First-principles data

Sc5CO5 (space group C2/m) by MACE-MPA-0 (machine-learned potential) => compression modulus 157 GPa
trigonal CaBiAsO6 (space group P312, No. 149) by r2SCAN => mean atomic volume 13.2 Å³ per atom
(110)-oriented orthorhombic Fe7Co surface (space group Fmmm, No. 69), 9.9 Å thick by r2SCAN => electronic DOS in a window of about ±0.2 eV centered on the Fermi energy 0.746 states/eV per atom, degree of spin polarisation around EF -58.76 %, largest local magnetic moment (spin contribution) 3.054 μ_B
monoclinic La4CuO7 (space group C2/m, No. 12), Ba at the La position (8-fold site), 1-in-12 replacement by HSE06 (remark: doubtful: the cell isn't fully relaxed) => ΔE_sub 3.50 eV